Simulation summary

According to MACE-MPA-0 (machine-learned potential), Se on the Te site in A15 Nb3Te (substituted fraction x = 1/8) has a substitution energy of 0.45 eV.
At the SevenNet-l3i5 (machine-learned potential) level, Hf on the Ti site (next to 12 Co, 2 Ta and 2 Ti) in Co8 Mo1 Ta1 Ti2 in Pmm2, No. 25 (substituted fraction x = 1/4) shows a substitution energy of -0.18 eV.
According to SOGGA, Cl on the Te site in Mg1 Pd5 Te1 in P4/mmm, No. 123 (substituted fraction x = 1/4) (remark: doubtful: it includes the strain energy of another functional's geometry) has a substitution energy of 2.12 eV.
According to DFT-LDA, Nb on the Re site (site 1 of 2) in Mo1 Re1 S2 Te2 in P3m1, No. 156 (substituted fraction x = 1/6) (remark: doubtful: it includes the strain energy of another functional's geometry) has a substitution energy of -3.23 eV.
According to GGA-PBEsol, S on the N site (site 1 of 2) in Al1 As4 Ga5 N2 in Cm, No. 8 (substituted fraction x = 1/6) (remark: doubtful: it relaxed to a cell whose proportions differ from the given one's by over 8%) has a substitution energy of -0.94 eV.
At the r²SCAN level, F on the O site (site 6 of 7) in K3 Na3 Nb8 O35 P5 in R32, No. 155 (substituted fraction x = 1/35) shows a substitution energy of 0.72 eV.
At the PET-OMat-S (machine-learned potential) level, Ta on the Sn site (3-fold site) in tritin tetraoxide in P21/c, No. 14 (substituted fraction x = 1/12) (remark: doubtful: it includes the strain energy of another functional's geometry) shows a substitution energy of 0.24 eV.
According to r2SCAN+SOC, N on the C site in C2 Ge1 Ti4 Zn1 in P-6m2, No. 187 (substituted fraction x = 1/8) (remark: doubtful: it includes the strain energy of another functional's geometry) has a substitution energy of -1.92 eV.